Computed values

NdIr2B2 [Fddd]
functional: r2SCAN
intraband plasma frequency: 3.89 eV
rms Fermi velocity ⟨v_F²⟩^(1/2): 4.56 ×10⁵ m/s
interconnect figure of merit ρλ: 16.2 ×10⁻¹⁶ Ω m²
ħω_p,min: 3.25 eV
ωp,max: 4.79 eV
best-axis ρλ: 11.3 ×10⁻¹⁶ Ω m²

FePd2Cu2 [C2/m]
functional: r2SCAN
intraband plasma frequency: 5.78 eV
rms Fermi velocity ⟨v_F²⟩^(1/2): 6.26 ×10⁵ m/s
interconnect figure of merit ρλ: 10.9 ×10⁻¹⁶ Ω m²
ħω_p,min: 5.53 eV
ωp,max: 5.95 eV
best-axis ρλ: 9.88 ×10⁻¹⁶ Ω m²

Hf3Nb2B6 [Cmmm]
functional: r2SCAN
intraband plasma frequency: 4.28 eV
rms Fermi velocity ⟨v_F²⟩^(1/2): 5.34 ×10⁵ m/s
interconnect figure of merit ρλ: 15.6 ×10⁻¹⁶ Ω m²
ħω_p,min: 2.95 eV
ωp,max: 5.53 eV
best-axis ρλ: 9.26 ×10⁻¹⁶ Ω m²

Ba4BrClSe2 [P2/m, No. 10]
functional: r2SCAN+rVV10
intraband plasma frequency: 3.71 eV
rms Fermi velocity ⟨v_F²⟩^(1/2): 6.59 ×10⁵ m/s
interconnect figure of merit ρλ: 24.7 ×10⁻¹⁶ Ω m²
ħω_p,min: 3.54 eV
ωp,max: 3.85 eV
best-axis ρλ: 23.1 ×10⁻¹⁶ Ω m²

La5Au [Cm]
functional: r2SCAN
intraband plasma frequency: 2.40 eV
rms Fermi velocity ⟨v_F²⟩^(1/2): 2.68 ×10⁵ m/s
interconnect figure of merit ρλ: 24.5 ×10⁻¹⁶ Ω m²
ħω_p,min: 2.13 eV
ωp,max: 2.61 eV
best-axis ρλ: 21.9 ×10⁻¹⁶ Ω m²

Au5Sb [C2/m, No. 12]
functional: r2SCAN
intraband plasma frequency: 5.95 eV
rms Fermi velocity ⟨v_F²⟩^(1/2): 9.45 ×10⁵ m/s
interconnect figure of merit ρλ: 13.7 ×10⁻¹⁶ Ω m²
ħω_p,min: 5.61 eV
ωp,max: 6.34 eV
best-axis ρλ: 12.5 ×10⁻¹⁶ Ω m²

GeIr5Sc2Si2 [P4/mbm, No. 127]
functional: r2SCAN
intraband plasma frequency: 4.62 eV
rms Fermi velocity ⟨v_F²⟩^(1/2): 6.47 ×10⁵ m/s
interconnect figure of merit ρλ: 16.2 ×10⁻¹⁶ Ω m²
ħω_p,min: 2.18 eV
ωp,max: 7.38 eV
best-axis ρλ: 6.55 ×10⁻¹⁶ Ω m²

Al2HfRh3 [P4/mmm, No. 123]
functional: r2SCAN
intraband plasma frequency: 5.00 eV
rms Fermi velocity ⟨v_F²⟩^(1/2): 6.36 ×10⁵ m/s
interconnect figure of merit ρλ: 14.1 ×10⁻¹⁶ Ω m²
ħω_p,min: 4.59 eV
ωp,max: 5.74 eV
best-axis ρλ: 11.5 ×10⁻¹⁶ Ω m²

CoHf2Ni [P4/mmm, No. 123]
functional: r2SCAN
intraband plasma frequency: 3.72 eV
rms Fermi velocity ⟨v_F²⟩^(1/2): 3.43 ×10⁵ m/s
interconnect figure of merit ρλ: 13.2 ×10⁻¹⁶ Ω m²
ħω_p,min: 3.39 eV
ωp,max: 4.29 eV
best-axis ρλ: 10.1 ×10⁻¹⁶ Ω m²

Co2Ge2Pd [P4/mbm, No. 127]
functional: r2SCAN
intraband plasma frequency: 3.36 eV
rms Fermi velocity ⟨v_F²⟩^(1/2): 3.39 ×10⁵ m/s
interconnect figure of merit ρλ: 15.4 ×10⁻¹⁶ Ω m²
ħω_p,min: 2.93 eV
ωp,max: 4.10 eV
best-axis ρλ: 10.2 ×10⁻¹⁶ Ω m²

Au3LaPt2 [P6/mmm, No. 191]
functional: r2SCAN
intraband plasma frequency: 3.63 eV
rms Fermi velocity ⟨v_F²⟩^(1/2): 6.83 ×10⁵ m/s
interconnect figure of merit ρλ: 27.2 ×10⁻¹⁶ Ω m²
ħω_p,min: 3.13 eV
ωp,max: 4.46 eV
best-axis ρλ: 19.2 ×10⁻¹⁶ Ω m²

La2PPt [R-3m, No. 166]
functional: r2SCAN+rVV10
intraband plasma frequency: 3.49 eV
rms Fermi velocity ⟨v_F²⟩^(1/2): 4.16 ×10⁵ m/s
interconnect figure of merit ρλ: 17.9 ×10⁻¹⁶ Ω m²
ħω_p,min: 3.14 eV
ωp,max: 4.10 eV
best-axis ρλ: 13.6 ×10⁻¹⁶ Ω m²

antiperovskite Co3CuN
functional: r2SCAN
intraband plasma frequency: 3.02 eV
rms Fermi velocity ⟨v_F²⟩^(1/2): 3.28 ×10⁵ m/s
interconnect figure of merit ρλ: 22.1 ×10⁻¹⁶ Ω m²
spin polarisation of the current: 54 %

Cu6Sb2Sr [P4/mmm, No. 123]
functional: r2SCAN
intraband plasma frequency: 4.84 eV
rms Fermi velocity ⟨v_F²⟩^(1/2): 7.21 ×10⁵ m/s
interconnect figure of merit ρλ: 16.5 ×10⁻¹⁶ Ω m²
ħω_p,min: 3.89 eV
ωp,max: 5.25 eV
best-axis ρλ: 14.3 ×10⁻¹⁶ Ω m²

Co2PtSe4 [Fd-3m, No. 227]
functional: r2SCAN
intraband plasma frequency: 2.86 eV
rms Fermi velocity ⟨v_F²⟩^(1/2): 3.70 ×10⁵ m/s
interconnect figure of merit ρλ: 24.4 ×10⁻¹⁶ Ω m²

BaRh3Zn2 [P6/mmm, No. 191]
functional: r2SCAN
intraband plasma frequency: 3.33 eV
rms Fermi velocity ⟨v_F²⟩^(1/2): 3.33 ×10⁵ m/s
interconnect figure of merit ρλ: 17.0 ×10⁻¹⁶ Ω m²
ħω_p,min: 3.32 eV
ωp,max: 3.34 eV
best-axis ρλ: 16.9 ×10⁻¹⁶ Ω m²